- VO2(100) slab (P-1, #2), 13.8 Å film: DFT-r2SCAN electron affinity 4.5 eV
- Pb2Sn2S3Te(100) slab (P-1, #2), 13.8 Å film: r²SCAN+rVV10 (remark: doubtful: the cells may differ in a second way, such as a distortion that only some of them made, so their differences needn't come from the stated change) electron affinity 4.2 eV